Simulation summary

| compound | space group | system | functional | remark | result |
|---|---|---|---|---|---|
| atomic Al adsorbed on Al-terminated RuAl(100) | - | - | RPBE//rev-vdW-DF2 | the same calculation in rev-vdW-DF2 missed its lab check | ΔE_form vs. Al(s) 0.73 eV |
| gas-phase reaction Sr(NEt2)2 → Sr(NEt2) + NEt2 | - | - | a collision-limit estimate on CCSD(T)//PBE0-D3(BJ) | not checked against measurements | log10 of an upper bound on the high-pressure rate constant in s⁻¹ at 200 °C -11.3; log10 of an upper bound on the high-pressure rate constant in s⁻¹ at 300 °C -6.0; log10 of an upper bound on the high-pressure rate constant in s⁻¹ at 400 °C -2.3 |
| CoSi2 | Fm-3m | fluorite-type structure, in tension along [210], other stresses relaxed | r²SCAN | this method missed its lab check; in r2SCAN an instability sets in before the peak | ideal strength in tension (first peak of the true stress vs. strain curve) 33.2 GPa; theoretical strength as a fraction of the modulus of elasticity E 0.181 |
| free-standing (100) slab of antipolar orthorhombic (Pbca) Hf0.5Zr0.5O2 with 6 cation layers | - | Miller indices referred to a 10.0 × 5.2 × 5.1 Å cell, alternating Hf and Zr planes, 1 O replaced by NH per 27 Å² cell on each surface | r2SCAN+rVV10 | not checked against measurements; sensitive to the arrangement of H | absolute value of the vacuum-level discontinuity across the film 0.00 eV; ionisation energy minus that of the adsorbate-free film (taken from the bulk valence band edge, mean of both sides) -0.84 eV |
| amorphous form of In2O3 | - | In atom (bonded to 5 O; to 6 O without the defect; 3.99 Å from the defect) at an O vacancy (charge +2; the missing O was bonded to 3 In; nearest metals In at 2.1 Å, In at 2.5 Å, In at 3.3 Å, In at 3.4 Å and In at 3.5 Å) | LAK on r2SCAN geometries | such values missed their lab check, which had only other elements; a learned potential made the glass; includes a lasting rearrangement of the glass | ¹¹⁵In NQCC (C_Q) 98 MHz |
| H interstitial in amorphous In-Ga-O (In:Ga = 2:1) | - | two H–In bonds (1.85 Å, 1.94 Å), first O neighbour of H at 2.44 Å, defect in the -1 charge state | r²SCAN | a learned potential made the glass; this method's wavenumbers just missed their lab check | highest harmonic wavenumber of H 1601 1/cm; Bader atomic charge of H -0.45 e |
| Pt_Si in CoSi(100) (Co/Si-terminated, site depth 4.4 Å) | - | - | r2SCAN+rVV10 on rescaled rev-vdW-DF2 geometries | the same calculation in rev-vdW-DF2 missed its lab check on pure metals; the slab may have a lower magnetic state; the clean slab may be magnetic | E_f(Pt_Si) with respect to solid Pt and Si 2.41 eV |
| amorphous In-Ga-Zn-O (In:Ga:Zn = 10:1:1) | - | O atom (neighbours In at 2.14 Å (which has 6 O), In at 2.17 Å (6 O), In at 2.20 Å (6 O)), defect-free, melt-quenched sample 1, broadened by 1 eV, energy scale aligned to the experimental peak of ZnO | r2SCAN with half a core hole | such values missed their lab check; a learned potential made the glass | oxygen K-edge XAS onset (0.25 Mb cross-section threshold) 531.40 eV; center of gravity of the O K-edge absorption from 528 to 548 eV 537.94 eV; oxygen K-edge absorption peak energy (1st of 3 peaks) 533.2 eV; O K-edge XAS peak position (peak 2 of 3) 537.6 eV; O K-edge XANES peak position (peak 3 of 3) 545.6 eV |
| the gas-phase dissociative electron attachment e⁻ + Rh(CO)2(NO) → Rh(CO)2⁻ + NO | - | - | B2GP-PLYP-D3(BJ)//ωB97X-D3(BJ) | not checked against measurements | 0 K thermochemical limit for the reaction -0.32 eV |
| gas-phase dissociative ionization e⁻ + GaHMe2 → GaMe2⁺ + H + 2 e⁻ | - | - | CCSD(T)//ωB97X-D3(BJ) | not checked against measurements | 0 K thermochemical limit for the reaction 9.41 eV |
| amorphous In-Zn-O with In:Zn = 1:2 | - | O atom (bonded to 1 In and 2 Zn; to 2 In and 2 Zn without the defect; 2.76 Å from the defect) at an O vacancy (charge +2; the missing O was bonded to 3 In and 2 Zn; nearest metals Zn at 2.2 Å, In at 2.4 Å, In at 2.4 Å, Zn at 2.4 Å and In at 2.6 Å) | r²SCAN | not checked against measurements; a learned potential made the glass; without the cell's charged background, about 0.2 eV higher per unit of positive charge; with the core hole its sign may differ | ΔE_B(O 1s, initial state) with respect to the pristine-film O average 0.20 eV; initial-state O 1s core-level binding energy shift relative to the same atom in the defect-free structure 0.34 eV |
| Cu in the core of a Σ7 (0001) twist GB in hexagonal close-packed Ru | - | substitutional solute on the Ru site, 0.75 atoms nm⁻² | PBEsol + Landauer transport | the same calculation in r2SCAN missed its lab check on pure metals' clean boundaries; may not be converged | additional specific resistance due to the solute 0.007 fΩ m²; resistance-area product 0.632 fΩ m²; electron reflection coefficient R (mean) 51.4 %; Landauer conductance per unit area 0.8139 ×10¹⁵ S/m² |
| amorphous form of InGaZnO4 | - | Ga atom (bonded to 4 O; to 5 O without the defect; 2.29 Å from the defect) at an O vacancy (charge +2; the missing O was bonded to 1 In, 1 Ga and 1 Zn; nearest metals In at 2.1 Å, Ga at 2.3 Å, Zn at 2.4 Å, In at 3.0 Å and In at 3.4 Å) | r²SCAN | such values missed their lab check; a learned potential made the glass | gallium-71 quadrupolar coupling C_Q 26.8 MHz; asymmetry η_Q of the quadrupole coupling tensor 0.45 |
| the gas-phase dissociation WOCl4(NCMe) → WOCl3(NCMe) + Cl | - | NCMe: acetonitrile | r2SCAN-D4//ωB97X-D3(BJ) | not checked against measurements | bond strength (BDE, 0 K) 2.73 eV |
| layer of atomic O on the Cu(111) surface | - | O coverage of 5.9 atoms/nm² | RPBE on rescaled rev-vdW-DF2 geometries | the same calculation in rev-vdW-DF2 missed its lab check on pure metals | mean adsorption energy per O atom (O taken from gaseous H2O minus H2, negative if exothermic) 1.05 eV |
| HF2⁻-induced splitting of GeCl3-OGeH3 (GeO2 model cluster) at its Ge–O bond under aqueous conditions | - | 1 M etchant, 3 more waters treated explicitly, associative channel | ωB97M-V/SMD//B3LYP-D4 | this method missed its lab check; the change with temperature is unreliable; rough, as its top isn't a saddle | free energy of activation ΔG_act (80 °C, max. rise from reactants or any prior minimum) 49.2 kJ mol⁻¹; log10 of the per-bond transition state theory rate in s⁻¹ at 80 °C in 1 M etchant 5.6 |